Computed values

Calculations on Sb-site Cr in kyawthuite (BiSbO₄) in #15 (growth conditions most conducive to defect formation) with r²SCAN with HSE06 band edges yield a formation energy at the VBM for charge state +2 of -0.47 eV and a formation energy at the VBM for charge state +1 of 0.40 eV. With r²SCAN+rVV10 with HSE06 band edges, we obtain for As-site Mn in monoclinic As₂TeSe₂ in #12 (4i site at (0.3, 0, 0.86), under the growth conditions most favorable for the defect) (remark: further charges may be stable) a formation energy at the VBM for charge state +1 of 0.08 eV, a formation energy at the VBM for charge state 0 of 0.32 eV and a formation energy at the VBM for charge state -1 of 0.68 eV. Calculations on Cr on Nb's site in fergusonite LaNbO4 in C2/c (in the growth that favours it most) with r²SCAN with HSE06 band edges yield a formation energy at the VBM for charge state +1 of -2.15 eV, a formation energy at the VBM for charge state 0 of 0.37 eV, a formation energy at the VBM for charge state -1 of 3.35 eV, a formation energy at the VBM for charge state -2 of 7.49 eV and a formation energy at the VBM for charge state -3 of 13.00 eV. Calculations on an O vacancy defect in orthorhombic Au₂(SeO₃)₂(SeO₄) in #36 (4a site at x = 0, y = 0.29, z = 0.81, in equilibrium with the competing phases the host would decompose into) with r²SCAN+rVV10 with HSE06 band edges (remark: further charges may be stable) yield a formation energy at the VBM for charge state +2 of -0.74 eV and a formation energy at the VBM for charge state 0 of 0.42 eV. With r²SCAN with HSE06 band edges, we obtain for Si on N's site in gamma-Ge3N4 in Fd-3m (in equilibrium with the phases into which the crystal would decompose) a formation energy at the VBM for charge state +3 of 2.70 eV. Calculations on O-site Cl in R-Nb₂O₅ in #12 (4i site at (0.15, 0, 0.51), under the growth conditions most favorable for the defect) with r²SCAN with HSE06 band edges (remark: further charges may be stable) yield a formation energy at the VBM for charge state +1 of -1.93 eV. Calculations on N on O's site in Ba2OTe in P4/nmm (in the growth that favours it most) with r²SCAN+rVV10 with HSE06 band edges yield a formation energy at the VBM for charge state 0 of 1.14 eV. Calculations on Ga-site Nb in rhombohedral ZnInGaO₄ in #160 (growth conditions most conducive to defect formation) with r²SCAN with HSE06 band edges (remark: further charges may be stable) yield a formation energy at the VBM for charge state +2 of -4.25 eV and a formation energy at the VBM for charge state +1 of -1.50 eV. With r²SCAN with HSE06 band edges, we obtain for Ta-site Co in monoclinic TaVO₅ in #14 (site 4e, (x, y, z) = (0.06, 0.25, 0.36), μ limit with the lowest defect E_form) a formation energy at the VBM for charge state +2 of 1.21 eV. With r²SCAN with HSE06 band edges, we obtain for Hf-site Al in tetragonal HfTiO₄ in #88 (growth conditions most conducive to defect formation) a formation energy at the VBM for charge state 0 of 2.63 eV and a formation energy at the VBM for charge state -1 of 3.46 eV. Calculations on N-site S in triclinic NaLiB₂N₂H₁₀ in #2 (Wyckoff 2i, x = 0.11, y = 0.76, z = 0.14, at equilibrium with the decomposition phases) with r²SCAN with HSE06 band edges yield a formation energy at the VBM for charge state +1 of -0.30 eV. With r²SCAN with HSE06 band edges, we obtain for O-site Cl in B3 ZnO (growth conditions most conducive to defect formation) (remark: further charges may be stable) a formation energy at the VBM for charge state 0 of 0.79 eV. With r²SCAN with HSE06 band edges, we obtain for Bi-site Pb in cubic Bi₁₂SnO₂₀ in #197 (growth conditions most conducive to defect formation) a formation energy at the VBM for charge state +1 of -0.02 eV. Calculations on a Nd vacancy defect in rhombohedral Ba₂NdSbO₆ in #148 (growth conditions most conducive to defect formation) with r²SCAN with HSE06 band edges yield a formation energy at the VBM for charge state +3 of 1.11 eV and a formation energy at the VBM for charge state +2 of 1.80 eV. With r²SCAN with HSE06 band edges, we obtain for O-site F in tetragonal Cd₂OSe in #122 (growth conditions most conducive to defect formation) (remark: Its formation energy is below zero at every Fermi level, so either the crystal takes up this defect in bulk, or a competing phase that would limit it isn't listed) a formation energy at the VBM for charge state 0 of -0.28 eV. Calculations on Ta-site Ti in orthorhombic LaTaO₄ in #36 (growth conditions most conducive to defect formation) with r²SCAN with HSE06 band edges (remark: further charges may be stable; The perfect crystal gains by a distortion that a defect or a carrier set off in another calculation, so it is probably unstable at 0 K, and these numbers are for the undistorted form) yield a formation energy at the VBM for charge state +2 of -0.60 eV and a formation energy at the VBM for charge state +1 of 0.20 eV.